Within HSE06@PBE, bismuth substituting for cadmium (Bi_Cd) in K2CdSiSe4 [I-4] (substituted fraction x = 1/4) is found to have a net spin magnetization integrated over the cell of 1 Bohr magnetons and a maximum site-projected spin moment of 0.238 Bohr magnetons.

Within rSCAN, the neutral hydrogen interstitial (H_i) in antifluorite Li2S (48-atom host supercell) is found to have a net spin magnetization integrated over the cell of 1 Bohr magnetons.

A neutral Al vacancy (site 1 of 2) in InGaAlN3 [P3m1] (36-atom cell) was studied in PBE+D3(BJ) (remark: doubtful: the moment doesn't fit the electron count, so bands are partly filled on this k-mesh), where its net spin magnetization integrated over the cell equals 2.84 Bohr magnetons and its maximum site-projected spin moment equals 0.680 Bohr magnetons.

Within DFT-PBE, a neutral lithium-on-magnesium antisite defect (Li_Mg) in LiMgH3 [R3c] (70-atom host supercell) is found to have a net spin magnetization integrated over the cell of 1 Bohr magnetons and a maximum site-projected spin moment of 0.029 Bohr magnetons.

A neutral Sn vacancy in HfSnO4 [P-421m] (48-atom cell) was studied in DFT-r2SCAN, where its net spin magnetization integrated over the cell equals 3.937 Bohr magnetons and its maximum site-projected spin moment equals 0.490 Bohr magnetons.

Scandium substituting for calcium (Sc_Ca) in CaFCl [P6_3/mmc] (substituted fraction x = 1/8) was studied in DFT-PBEsol, where its net spin magnetization integrated over the cell equals 0.998 Bohr magnetons and its maximum site-projected spin moment equals 0.687 Bohr magnetons.

Within RPBE, a zinc dopant on a boron site in rhombohedral PbB₂GeO₆ [R3̄, #148] (substituted fraction x = 1/8) is found to have a net spin magnetization integrated over the cell of 1 Bohr magnetons and a maximum site-projected spin moment of 0.135 Bohr magnetons.

Within DFT-r2SCAN, lead substituting for bismuth (Pb_Bi) in a sheet of BiSbSeTe2 (substituted fraction x = 1/4) (remark: doubtful) is found to have a net spin magnetization integrated over the cell of 0.982 Bohr magnetons.

A neutral titanium-on-silver antisite defect (Ti_Ag) in BaAg2TiS4 [I222] (32-atom host supercell) was studied in DFT-r2SCAN, where its net spin magnetization integrated over the cell equals 3 Bohr magnetons and its maximum site-projected spin moment equals 1.170 Bohr magnetons.

A neutral gallium-on-antimony antisite defect (Ga_Sb) in CuAu-I-type GaAs0.5Sb0.5 (32-atom simulation cell, +2.4% equibiaxial strain parallel to (001)) was studied in DFT (LDA) (remark: doubtful), where its net spin magnetization integrated over the cell equals 0.221 Bohr magnetons and its maximum site-projected spin moment equals 0.021 Bohr magnetons.

Within DFT (LDA), lead substituting for bismuth (Pb_Bi) (site 3 of 3) in nevskite (BiSe) [P-3m1] (5.56% Pb substitution) (remark: doubtful) is found to have a net spin magnetization integrated over the cell of 0.004 Bohr magnetons and a maximum site-projected spin moment of 0.001 Bohr magnetons.

Fe substituting for Mg in Mg3CuO4 [Pm-3m] (1 in 12) was studied in DFT-HSE06 (remark: doubtful: a missing or small moment may come from starting with too little spin, or none), where its net spin magnetization integrated over the cell equals 2.003 Bohr magnetons.

Within DFT-PBEsol, Re substituting for Cr in Rb3Cr2Cl9 [P63/mmc] (1 in 4) is found to have a net spin magnetization integrated over the cell of 11 Bohr magnetons and a maximum site-projected spin moment of 2.550 Bohr magnetons.

Within DFT-HSE06, titanium substituting for aluminum (Ti_Al) in AlInO3 [P6_3/mmc] (substituted fraction x = 1/8) (remark: doubtful) is found to have a net spin magnetization integrated over the cell of 0.500 Bohr magnetons and a maximum site-projected spin moment of 0.344 Bohr magnetons.

A neutral cadmium vacancy defect (Vac_Cd) in ordered Cd0.25Zn0.75S0.25Se0.75 [R3m] (32-atom host supercell) was studied in PBEsol+D3(BJ) (remark: doubtful: the moment doesn't fit the electron count, so bands are partly filled on this k-mesh), where its net spin magnetization integrated over the cell equals 0.650 Bohr magnetons and its maximum site-projected spin moment equals 0.052 Bohr magnetons.

A neutral bismuth vacancy defect (Vac_Bi) in BiSbTe3 [R3m] (35-atom host supercell) was studied in PBE+D3 (remark: doubtful), where its net spin magnetization integrated over the cell equals 0.000 Bohr magnetons and its maximum site-projected spin moment equals 0.000 Bohr magnetons.

Within DFT-r2SCAN, arsenic substituting for sulfur (As_S) in a sheet of Cu2WS4 (25% As substitution) is found to have a net spin magnetization integrated over the cell of 1 Bohr magnetons and a maximum site-projected spin moment of 0.223 Bohr magnetons.

Within DFT-r2SCAN, hafnium substituting for tantalum (Hf_Ta) (site 2 of 2) in YLuTa2O8 [P2] (substituted fraction x = 1/4) is found to have a net spin magnetization integrated over the cell of 1 Bohr magnetons and a maximum site-projected spin moment of 0.225 Bohr magnetons.

Within DFT-r2SCAN, lanthanum substituting for barium (La_Ba) in fluorite-type BaF2 (substituted fraction x = 1/8) (remark: doubtful) is found to have a net spin magnetization integrated over the cell of 0.111 Bohr magnetons and a maximum site-projected spin moment of 0.004 Bohr magnetons.

A neutral gallium-on-selenium antisite defect (Ga_Se) in ordered GaSe0.25S0.75 [P3m1] (32-atom host supercell) was studied in PBEsol+D3(BJ) (remark: doubtful: the moment doesn't fit the electron count, so bands are partly filled on this k-mesh), where its net spin magnetization integrated over the cell equals 0.555 Bohr magnetons and its maximum site-projected spin moment equals 0.052 Bohr magnetons.

Within r2SCAN+rVV10, a neutral cadmium-on-tin antisite defect (Cd_Sn) in ordered Mg0.5Cd0.5Sn0.5Si0.5O3 [R3] (70-atom host supercell) is found to have a net spin magnetization integrated over the cell of 2 Bohr magnetons and a maximum site-projected spin moment of 0.245 Bohr magnetons.

A neutral yttrium vacancy defect (Vac_Y) (site 3 of 3) in Y3GaAlN5 [Cm] (30-atom host supercell) was studied in DFT-PBEsol (remark: doubtful: the moment doesn't fit the electron count, so bands are partly filled on this k-mesh), where its net spin magnetization integrated over the cell equals 1.892 Bohr magnetons and its maximum site-projected spin moment equals 0.268 Bohr magnetons.

Within DFT-PBEsol, fluorine substituting for oxygen (F_O) (next to 5 La, 2 O and 1 Sc) in La3ScO6 [Amm2] (8.33% F substitution) is found to have a net spin magnetization integrated over the cell of 1 Bohr magnetons and a maximum site-projected spin moment of 0.058 Bohr magnetons.

Mercury substituting for gallium (Hg_Ga) in GaAlO3 [R-3] (substituted fraction x = 1/8) was studied in DFT-r2SCAN, where its net spin magnetization integrated over the cell equals 1 Bohr magnetons and its maximum site-projected spin moment equals 0.188 Bohr magnetons.

Within PBE+D3(BJ), antimony substituting for molybdenum (Sb_Mo) in ordered W0.5Mo0.5Se2 [P-1] (substituted fraction x = 1/4) (remark: doubtful) is found to have a net spin magnetization integrated over the cell of 1 Bohr magnetons.

Within DFT-r2SCAN, cobalt substituting for iron (Co_Fe) in CrFeO3 [R-3] (substituted fraction x = 1/8) is found to have a net spin magnetization integrated over the cell of 15 Bohr magnetons and a maximum site-projected spin moment of 3.766 Bohr magnetons.

Within DFT-PBEsol, O substituting for N (site 5 of 8) in GeSi2N4 [Pm] (1 in 16) (remark: doubtful) is found to have a net spin magnetization integrated over the cell of 0.166 Bohr magnetons and a maximum site-projected spin moment of 0.021 Bohr magnetons.

Within DFT-PBE, a neutral Ga vacancy (site 2 of 3) in Ga3AlO6 [R3] (40-atom cell) is found to have a net spin magnetization integrated over the cell of 3 Bohr magnetons and a maximum site-projected spin moment of 0.495 Bohr magnetons.

A neutral In vacancy (site 3 of 4) in In4Al2As3Sb3 [P3m1] (36-atom cell) was studied in MS2 (remark: doubtful), where its net spin magnetization integrated over the cell equals 0.358 Bohr magnetons and its maximum site-projected spin moment equals 0.072 Bohr magnetons.

Aluminum substituting for zinc (Al_Zn) in ordered Mg0.5Zn0.5Se [P3m1] (substituted fraction x = 1/9) was studied in DFT-r2SCAN (remark: doubtful), where its net spin magnetization integrated over the cell equals 0.250 Bohr magnetons and its maximum site-projected spin moment equals 0.031 Bohr magnetons.

Within PBE+D3(BJ)+U, copper substituting for zinc (Cu_Zn) in schafarzikite-type ZnSb2O4 (substituted fraction x = 1/4) is found to have a net spin magnetization integrated over the cell of 1 Bohr magnetons and a maximum site-projected spin moment of 0.690 Bohr magnetons.

Mercury substituting for aluminum (Hg_Al) in ordered In0.5Ga0.25Al0.25P [P3m1] (substituted fraction x = 1/4) was studied in DFT-PBE (remark: doubtful), where its net spin magnetization integrated over the cell equals 0.214 Bohr magnetons and its maximum site-projected spin moment equals 0.015 Bohr magnetons.